First-principles data

SnGe3 (Cm), Bi substituting for Ge (site 10 of 12), 1 in 36 by PET-OMat-S (machine-learned potential) → ΔE<sub>sub</sub> 0.57 eV
reidite (zirconium orthosilicate), La replacing Zr, 1 in 4 by HSE06 (remark: doubtful: it includes the strain energy of another functional's geometry) → ΔE<sub>sub</sub> 3.74 eV
tetragonal lead titanium oxide (P4mm), Se replacing Ti, 1 in 8 by r2SCAN+rVV10 → ΔE<sub>sub</sub> 8.60 eV
RuIr<sub>7</sub> (Fm-3m), Ni replacing Ir (next to 12 Ir), 1 in 28 by r2SCAN+rVV10 → ΔE<sub>sub</sub> 0.19 eV
In6Sn (R-3), Pb substituting for Sn, 1 in 5 by PBEsol → ΔE<sub>sub</sub> 0.09 eV
YSc2N3 (P-3m1), Al substituting for Sc, 1 in 8 by PBEsol → ΔE<sub>sub</sub> 2.51 eV
Ti<sub>3</sub>Ta<sub>2</sub>NbRu<sub>6</sub> (Fmm2), Hf replacing Ti (site 3 of 3), 1 in 6 by PBEsol → ΔE<sub>sub</sub> 0.15 eV
Sn<sub>2</sub>Ge<sub>5</sub> (P-1), P replacing Ge (site 2 of 5), 1 in 20 by r2SCAN (remark: doubtful) → ΔE<sub>sub</sub> 0.53 eV
LiLa2FeO6 (R-3), Mo substituting for Fe, 1 in 4 by PBEsol (remark: not the ground state) → ΔE<sub>sub</sub> -3.38 eV
Na<sub>2</sub>LiScCl<sub>6</sub> (R3), Sr replacing Na (site 2 of 2), 1 in 6 by SevenNet-l3i5 (machine-learned potential) → ΔE<sub>sub</sub> -1.63 eV
CuBS2 (I-42d), Se substituting for B, 1 in 10 by optB88-vdW (remark: doubtful: it includes the strain energy of another functional's geometry) → ΔE<sub>sub</sub> 3.79 eV
beta-Mn<sub>3</sub>Al<sub>9</sub>Si, vanadium replacing Mn, 1 in 6 by r2SCAN+rVV10 → ΔE<sub>sub</sub> 0.26 eV
Pt<sub>2</sub>Ge (P31m), Ni replacing Pt (11-fold site), 1 in 18 by BLYP (remark: doubtful: it includes the strain energy of another functional's geometry) → ΔE<sub>sub</sub> 0.15 eV
W<sub>2</sub>Ru<sub>3</sub>Ir<sub>3</sub> (P-6m2), Hf replacing W (site 1 of 2), 1 in 6 by r2SCAN (remark: doubtful) → ΔE<sub>sub</sub> -0.78 eV
YCuSi (P6<sub>3</sub>/mmc), Ge replacing Si, 1 in 8 by r2SCAN+SOC (remark: doubtful: it includes the strain energy of another functional's geometry) → ΔE<sub>sub</sub> -0.09 eV
LaIr4Se8 (R-3m), P substituting for Se (site 1 of 2), 1 in 16 by mBEEF (remark: doubtful: it includes the strain energy of another functional's geometry) → ΔE<sub>sub</sub> 0.08 eV
MnZnTi2O6 (R3, no. 146), In at the Zn position, 1 in 4 by r2SCAN → ΔE<sub>sub</sub> 1.24 eV
Sc<sub>2</sub>Nb<sub>3</sub>Ge<sub>3</sub> (Amm2), Sb replacing Ge (site 2 of 4), 1 in 12 by PBEsol → ΔE<sub>sub</sub> 0.54 eV
LaCuO3 (R-3c), W substituting for La, 1 in 8 by r2SCAN+SOC (remark: doubtful: it includes the strain energy of another functional's geometry) → ΔE<sub>sub</sub> 3.31 eV
Sn<sub>3</sub>O<sub>4</sub> (tritin tetraoxide) (P2<sub>1</sub>/c), Mo replacing Sn (3-fold site), 1 in 12 by rVV10 → ΔE<sub>sub</sub> 3.08 eV
LaYBi<sub>2</sub> (R-3m), Si replacing Bi, 1 in 14 by r2SCAN+SOC (remark: doubtful: it includes the strain energy of another functional's geometry) → ΔE<sub>sub</sub> 1.22 eV
Ta<sub>4</sub>VMoC<sub>4</sub> (P-1), Sc replacing Ta (site 2 of 2), 1 in 12 by N12 (remark: doubtful: it includes the strain energy of another functional's geometry) → ΔE<sub>sub</sub> 0.02 eV
VIn<sub>2</sub>AlO<sub>6</sub> (R3), Mn replacing vanadium, 1 in 4 by PBEsol → ΔE<sub>sub</sub> 1.42 eV
SrPdBi2O6 (R3), Si substituting for Bi (site 2 of 2), 1 in 8 by r2SCAN → ΔE<sub>sub</sub> -2.51 eV
Tl2Pd3Se4 (Fmmm), Mg substituting for Tl, 1 in 8 by PBEsol → ΔE<sub>sub</sub> 0.09 eV
Co<sub>21</sub>B<sub>6</sub>Sn<sub>2</sub> (Fm-3m), Cu replacing Co (12-fold site), 1 in 21 by r2SCAN (remark: doubtful) → ΔE<sub>sub</sub> 0.12 eV
Zr<sub>2</sub>NiZn<sub>3</sub> (P6<sub>3</sub>/mmc), Ta replacing Zr, 1 in 12 by SOGGA → ΔE<sub>sub</sub> 0.86 eV
HfSnS2Se2 (P3m1), Cl substituting for Se (site 2 of 4), 1 in 16 by rVV10 → ΔE<sub>sub</sub> -1.08 eV
AgNCO (P2<sub>1</sub>/m), Cl replacing O, 1 in 8 by SCAN+rVV10 (remark: doubtful: it includes the strain energy of another functional's geometry) → ΔE<sub>sub</sub> 0.27 eV
La2Zn5Sn (P21/m), Ca substituting for La (15-fold site), 1 in 8 by PET-OMat-S (machine-learned potential) → ΔE<sub>sub</sub> 0.66 eV
BaSnO<sub>3</sub> (barium tin oxide) (Imma), Rb replacing Ba, 1 in 6 by HSE06 (remark: doubtful: it includes the strain energy of another functional's geometry) → ΔE<sub>sub</sub> 5.84 eV
TiAl3-type Pd3In (I4/mmm), Si substituting for Pd (site 2 of 2), 1 in 24 by LDA (remark: doubtful: it includes the strain energy of another functional's geometry) → ΔE<sub>sub</sub> 0.25 eV